crystal  space group  case  theory  remark  result
ClF3 on the unhydroxylated, clean rutile SnO2(110) slab  -  coverage 0.78 per nm², reacted: split into FCl (on O) and 2 × F (on Sn), 2 Cl-F bonds opened  rev-vdW-DF2//r2SCAN+rVV10  not checked against measurements; depends on the slab's thickness; other products may be lower  adsorption energy of the reacted state relative to the gas-phase molecule (negative if exothermic) -3.74 eV
amorphous indium zinc oxide with an atomic In:Zn ratio of 5:1  -  O atom (bonded to 3 In and 1 Zn; 2.74 Å from the defect) at an O vacancy holding one H (charge -1; as H on metal; the missing O was bonded to 3 In; nearest metals In at 1.9 Å, In at 2.0 Å, In at 2.4 Å, In at 2.7 Å and Zn at 4.0 Å)  HSE06 on r2SCAN geometries  such values missed their lab check; a learned potential made the glass; the structure isn't a minimum in HSE06; it may ionize in a larger cell; metals trap two of the electrons, and in HSE06 such forms are almost never as stable as charge +1  ¹⁷O C_Q 2.22 MHz
the reaction Mo(CH2CHCH2)4* + O* → Mo(CH2CHCH2)3(CH2CHCH)* + OH* on Mo(110)  -  -  rev-vdW-DF2  -  dTS(C-H), breaking bond 1.53 Å; H···O distance in the TS geometry (bond making) 1.24 Å; abs(ν_imag) at the TS, rigid slab 1414 1/cm; net charge on the adsorbate at the saddle point (Bader partitioning) -2.61 e; zero-point energy contribution to the forward activation barrier -0.01 eV
gas-phase reaction P(tBu)3 → P(tBu)2 + tBu  -  -  r2SCAN-D4//PBE0-D3(BJ)  -  bond-breaking enthalpy at 298 K 185.2 kJ mol⁻¹
Cu3Au-type Ir3Nb  -  r2SCAN structure  r2SCAN meta-GGA  -  ρ₀λ figure of merit in the constant-mean-free-path approximation 12.6 ×10⁻¹⁶ Ω m²
SZn  F-43m, #216  glide on (111) with slip vector 1/2[1-10], in the glide set  LDA on r2SCAN geometries  not checked against measurements  γ_usf with in-plane atomic positions held fixed and relaxation along the plane normal 3036 mJ/m²
Si_2O≡Si dangling bond near the Si(001)/SiO2 interface  -  1.2 Å into the Si from interface 1, total charge 0, reaction: Si-H + HF → Si-F + H2  HSE06 + transition-state theory with a kT/h prefactor  one path at one site in one model; the reactants have a lower arrangement; not checked against measurements  log₁₀ of the forward reaction rate (s⁻¹) including zero-point energy at 125 °C 1.5; log₁₀ of the forward reaction rate (s⁻¹) including zero-point energy at 400 °C 6.4
Cl substituting for Si at the coincidence interface of tetragonal WSi2(110) with Si-terminated 3C-SiC(111)  -  one solute atom per 0.71 nm², matched at 4:9 surface cells, rotated by 0.2°, SiC strained by -1.7% and -2.5%  RPBE  the same calculation in r2SCAN missed its lab check; an idealized interface, with no sites tried inside the SiC; includes a transfer of charge that parted faces wouldn't have  Δ(2γ_int) per solute atom in the Rice-Wang model, solute on the SiC fracture surface (negative = embrittling) -2.84 eV